DFT results

With r²SCAN, we obtain for Sc$_6$BSe$_5$ in C2/m a density of states at the Fermi level of 0.49 per eV per atom.
Calculations on BaLuCuS$_3$ in Cmcm with r2SCAN shifted to the HSE06 gap yield a calculated E$_{onset}$ − E$_g$ of 0.70 eV, a threshold energy for direct absorption of 10 per micrometer of 4.04 eV, an α at 589 nm (direct transitions only) of 0.00 per μm and an ideal solar cell efficiency η (thickness L = 0.5 μm, direct absorption) of 5.7 %.
With r2SCAN+rVV10, we obtain for Ca$_4$Bi$_2$Te in I-42d an energy separation ΔE to the next valence band of 0.00 eV.
Calculations on TmMn$_{12}$ in I-4m2 with r²SCAN yield an occupation n_5d per Tm atom of 2.4, an occupied Tm 5d band centre relative to E$_F$ of -2.32 eV, an occupation n_3d per Mn atom of 5.6 and an occupied Mn 3d band centre relative to E$_F$ of -3.38 eV.
Calculations on FrUF$_6$ in R-3 with HSE06 yield a calculated bandgap energy of 4.34 eV.
With HSE06, we obtain for K5SiO4(OH) in C2/m a calculated bandgap energy of 4.77 eV.
Calculations on ErPaV$_2$O$_8$ in I-4 with r²SCAN (remark: 4f levels left out) yield an energy above hull (E$_{hull}$) of 60 meV atom⁻¹, a crystallographic density D$_x$ of 7.42 g/cm³ and a total magnetic moment without the 4f contribution of 2 μB per formula unit.
Calculations on Ti$_4$Mn$_3$Ru in P4/mmm with r²SCAN yield a ρλ along the worst axis of 29.2 ×10⁻¹⁶ Ω m² and a spin polarization of the current of -31 %.